RPBE//rev-vdW-DF2 predicts that CH3NH adsorbed on Al-terminated NiAl(100) (remark: the same calculation in rev-vdW-DF2 missed its lab check) has a formation energy taking CH4(g), NH3(g) and H2(g) as reference states of -0.10 eV. HSE06 hybrid DFT predicts that a silicon vacancy (V_Si) near the interface of SiO2 with (001)-oriented Si0.5Ge0.5 coherently strained to silicon (4.9 Å into Si0.5Ge0.5 from interface 1, site bonded to 2 Ge + 2 Si, EF at the Si0.5Ge0.5 VBM, against Si) (remark: one site in one model; not checked against measurements) has an E^f (q = +1) of 3.73 eV. optB88-vdW//rev-vdW-DF2 gives cyclo[C(CH3)(SiI2)CHCHCHCH] adsorbed on Si-terminated ZrSi2(021) (axes c < a < b) (remark: the same calculation in rev-vdW-DF2 missed its lab check; some starts fell apart, so it may be short-lived) a formation energy ΔEf with respect to gaseous CH4, SiH4, HI and H2 of 3.51 eV. HSE06 (relaxed in HSE06) gives interstitial O in amorphous Ga-Zn oxide (Ga:Zn = 5:1) (at a site where it rests at charge 0 as a peroxide ion, with O bonded to Ga at 1.90 Å, Ga at 2.23 Å, Zn at 2.36 Å, and O bonded to Ga at 1.96 Å, Ga at 2.08 Å, Fermi level at the conduction band minimum, against ½O2) (remark: a learned potential made the glass; not checked against measurements, and a related check on crystals missed; one site in one model; a lower form exists) a defect formation energy E^f[X^q] for q = -2 of -2.43 eV. RPBE//rev-vdW-DF2 gives the Ir(CH3C(O)CHC(CH2)O)(C2H4)2 adsorbate on the Ir(100) slab (remark: the same calculation in rev-vdW-DF2 missed its lab check; a bond is so stretched that an adsorbate may be little more than its pieces) a formation energy taking Ir(s), CH4(g), H2O(g) and H2(g) as the reference states of 10.59 eV. RPBE//rev-vdW-DF2 gives AlH3Cl adsorbed on the Al/Cu-terminated (001) surface of η2-CuAl, indexed with b < c < a (remark: the same calculation in rev-vdW-DF2 missed its lab check) a formation energy with Al(s), HCl(g) and H2(g) as reference states of -2.18 eV. r2SCAN meta-GGA predicts that interstitial O near the a-HfO2/a-InGaZnO4 interface (0.8 Å into the amorphous HfO2 from interface 2, bonded to 1 Hf + 1 In + 1 O at charge 0, bonded to 3 Hf + 1 In at charge -2, Fermi level at the VBM of amorphous InGaZnO4, against O2 molecules) (remark: one site in one model; not converged with the cell's size; not checked against measurements) has an E^f (q = -2) of 3.19 eV. optB88-vdW//rev-vdW-DF2 gives I-precovered Mo(110) (5.3 I per nm²) with adsorbed COOH (surface cell area 1.12 nm²) (remark: the same calculation in rev-vdW-DF2 missed its lab check on clean surfaces) a formation energy taking H2O(g), CH4(g) and H2(g) as reference states of 1.15 eV and an adsorption energy penalty vs. the clean surface (positive = weaker binding) of 0.64 eV.